DFT results

| formula | space group | case | method | remark | result |
|---|---|---|---|---|---|
| monoclinic hafnium oxide | - | oxygen self-interstitial, spin state with total moment 1 μB for defect charge -1 and 0 μB for defect charge -2 | DD-r2SCAN | one charge is never the lowest (negative U); such values missed their lab check | photon energy of vertical emission on electron capture at charge -1, if radiative 2.03 eV; vertical photoionisation energy for electron release from charge state -2 5.63 eV |
| α-alumina | R-3c, No. 167 | germanium substitutional on aluminum complexed with an interstitial hydrogen atom, energetically preferred configuration in each charge state | hybrid DFT (HSE06) | not checked against measurements | ΔV_rel (q = -2, EF = EV) 18.7 Å3; ΔV_rel (q = -2, EF = EC) 2.2 Å3; sensitivity of the defect formation energy to biaxial tensile strain in the (001) plane, charge state -2, electron chemical potential at the VBM -692 meV/%; first derivative of the defect formation energy with respect to tensile strain, [100] uniaxial stress, q = -2, Fermi level pinned at the top of the valence band -243 meV/% |
| alpha-quartz silica | - | magnesium substitutional on silicon complexed with a vacancy on the oxygen sublattice, q = 0 | DFT (r2SCAN) | - | Q_Si (Bader, single atom at r = 3.4 Å from the defect centre) 3.23 e; Q_O (Bader, single atom at r = 3.7 Å from the defect centre) -1.58 e; Q_Si (Bader, single atom at r = 3.7 Å from the defect centre) 3.23 e; Q_Si (Bader, single atom at r = 3.9 Å from the defect centre) 3.21 e; Q_O (Bader, single atom at r = 4.1 Å from the defect centre) -1.66 e; Q_Si (Bader, single atom at r = 4.3 Å from the defect centre) 3.21 e |
| gas-phase dissociation TiCl(OMe)3 → Ti(OMe)3 + Cl | - | - | B2GP-PLYP-D3(BJ)//ωB97X-D3(BJ) | not checked against measurements | ΔE_diss(0 K) 4.41 eV |
| SiCl2I2/RuSi(110) (CsCl-type, Ru/Si-terminated) | - | - | rev-vdW-DF2 | some starts fell apart, so it may be short-lived | ZPE change on adsorption 0.01 eV; total net Bader charge summed over the adsorbate atoms 0.07 e; work function shift on adsorption at 1 adsorbate per 0.97 nm² -0.69 eV; upper end of the adsorbate's harmonic vibrational spectrum 558 1/cm |
| zinc-blende AlAs | F-43m | P on Al's site, neutral, 1e20 defects/cm³ | PBEsol (partly with r2SCAN force constants) + T-matrix and Boltzmann transport | the same calculation in r2SCAN missed its lab check; from a small supercell, whose images affect the defect strongly; the force constants are rough | lattice thermal conductivity (LTC) at T = 200 K 30.7 W/m-K; lattice thermal conductivity (LTC) at T = 400 K 19.2 W/m-K; lattice thermal conductivity (LTC) at T = 600 K 13.9 W/m-K |
| the gas-phase dissociative ionization e⁻ + ZrClI → ZrCl⁺ + I + 2 e⁻ | - | - | B2GP-PLYP-D3(BJ)//ωB97X-D3(BJ) | not checked against measurements | thermodynamic threshold energy at 0 K 10.55 eV |
| reaction [CoF2(H2O)4]⁺(aq) ⇌ [CoF2(OH)(H2O)3](aq) + H⁺(aq) | - | - | ωB97M-V/C-PCM//B3LYP-D4 with no outer waters and a literature proton hydration energy | the same calculation in ωB97M-V/SMD missed its lab check; a closed shell was kept, though an open one is lower | acid dissociation exponent at 25 °C -0.8 |
| reaction Co(tmeda)Cl2(g) + 3 SiH4(g) → CoSi2(s) + tmeda(g) + SiCl2(g) + 6 H2(g) | - | tmeda: tetramethylethylenediamine | rev-vdW-DF2 | this method missed its lab check, putting depositions too far uphill | reaction energy from total electronic energies -1.40 eV; reaction free energy ΔG(T = 200 °C, pi = 1 bar for each gas) -3.87 eV; reaction free energy ΔG(T = 300 °C, pi = 1 bar for each gas) -4.31 eV; reaction free energy ΔG(T = 400 °C, pi = 1 bar for each gas) -4.78 eV |
| a 6-atom Ru cluster on monolayer 1T-SnS2 | - | unreacted with the surface | DFT-PBEsol | the same calculation in r2SCAN+rVV10 missed its lab check; a larger cell may hold a lower, longer shape; rests on an intact structure that is metastable against reacting with the surface; its magnetic state differs between methods; the flat form isn't level | energy of the heaped or upright form less the flat-lying form -0.20 eV |
| Hf0.5Zr0.5O2:Sc (Pca2₁, 6.25% cation-site substitution, 1.56% of O sites vacant for charge balance) | - | (001) film, +3% biaxial strain, Hf15Zr15Sc2O63 SQS cell, homogeneous polarization switching via the tetragonal phase | DFT (r2SCAN) | not checked against measurements; the tetragonal structure is no minimum here, so the path may pass by others | energy of the switched state relative to the initial state, with the dopant sites unchanged 7.5 meV per formula unit; half the switched polarization along c 35.2 μC cm⁻² |
| wurtzite-type AlN with yttrium substituted on 16.7% of the cation sites | - | (0001) film, εxx = εyy = +1%, single SQS cell (Al40Y8N48) | DFT-PBEsol | the same calculation in r2SCAN+rVV10 missed its lab check | electromechanical coupling factor kt² 14.0 % |
| zincblende SiGe | - | niobium substitutional on silicon, ordered alloy, total magnetic moment 0 μB for q = +1 and 1 μB for q = 0 | HISS | one charge would lose its carrier to a band; this method missed its lab check | transition level ε(+/0) measured from the VBM -0.05 eV; transition level ε(+/0) measured down from the CBM 1.40 eV |
| elementary step CNH* + * → NH* + C* on Cu(111) | - | - | rev-vdW-DF2 | not checked against measurements | ΔE_rxn (species adsorbed separately) 1.90 eV |
| the gas-phase dissociation CHFClBr → CFClBr + H | - | - | CCSD(T)//ωB97X-D3(BJ) | not checked against measurements | ΔE_diss(0 K) 4.13 eV |
| MoCl4(g) + 2 CH3OH(g) → Mo(s) + 2 HCHO(g) + 4 HCl(g) | - | - | optB88-vdW//rev-vdW-DF2 | this method missed its lab check, putting depositions too far uphill | reaction energy from total electronic energies 3.02 eV; reaction free energy ΔG(T = 200 °C, pi = 1 bar for each gas) 0.74 eV; reaction free energy ΔG(T = 300 °C, pi = 1 bar for each gas) 0.37 eV; reaction free energy ΔG(T = 400 °C, pi = 1 bar for each gas) 0.00 eV |